Simulation summary

We ran ωB97M-V//ωB97X-D3(BJ) on gaseous C2H3Cl (name: chloroethylene) (remark: the ion is at best metastable) and found that its Cl 3p weight in the excess-electron MO of the fragmented anion is 82 %, its C 2p weight in the excess-electron MO of the fragmented anion is 14 % and its rms radius of the added electron's orbital after fragmentation of the anion is 1.9 angstrom.